ScCo₄B₄ (P4₂/nmc); r²SCAN; average atomic basin volume of scandium from Bader analysis 9.6 Å3; average atomic basin volume of cobalt from Bader analysis 10.2 Å3; average atomic basin volume of boron from Bader analysis 8.0 Å3
LaYAgAu (Amm2); r²SCAN; average atomic basin volume of lanthanum from Bader analysis 23.8 Å3; average atomic basin volume of yttrium from Bader analysis 18.0 Å3; average atomic basin volume of silver from Bader analysis 29.5 Å3; average atomic basin volume of gold from Bader analysis 33.3 Å3
CaSiAs₂ (I4̄2d); r²SCAN; average atomic basin volume of calcium from Bader analysis 15.4 Å3; average atomic basin volume of silicon from Bader analysis 12.3 Å3; average atomic basin volume of arsenic from Bader analysis 34.5 Å3
VP₂O₆ (C2/c); r2SCAN+U; average atomic basin volume of vanadium from Bader analysis 10.2 Å3; average atomic basin volume of phosphorus from Bader analysis 2.8 Å3; average atomic basin volume of oxygen from Bader analysis 14.7 Å3
GdCr₂Al₂₀ (Fd3̄m); r²SCAN; average atomic basin volume of gadolinium from Bader analysis 17.8 Å3; average atomic basin volume of chromium from Bader analysis 19.0 Å3; average atomic basin volume of aluminum from Bader analysis 15.7 Å3
LaY₄As₅ (C2/m); r2SCAN+rVV10; average atomic basin volume of lanthanum from Bader analysis 21.7 Å3; average atomic basin volume of yttrium from Bader analysis 15.8 Å3; average atomic basin volume of arsenic from Bader analysis 33.9 Å3
Pd₂HfGa (Pmmn); r²SCAN; average atomic basin volume of palladium from Bader analysis 18.3 Å3; average atomic basin volume of hafnium from Bader analysis 13.0 Å3; average atomic basin volume of gallium from Bader analysis 14.7 Å3
Ti₄TaFe₅ (P4/mmm); r²SCAN; average atomic basin volume of titanium from Bader analysis 9.6 Å3; average atomic basin volume of tantalum from Bader analysis 14.2 Å3; average atomic basin volume of iron from Bader analysis 15.7 Å3